Formula, Theory, d(Rh–C) at the transition state for the bond being cleaved [Å], "ν‡ (magnitude of the imaginary frequency, fixed slab) [cm⁻¹]", "q_ads(TS), net Bader charge [e]", "ZPE correction to Ea,fwd [eV]"
elementary step Rh(cyclo[CH2CHCHCHCHCH])(ads) → Rh(ads) + cyclo[CH2CHCHCHCHCH](ads) on the Rh(100) surface, rev-vdW-DF2, 3.33, 63, -0.24, 0.00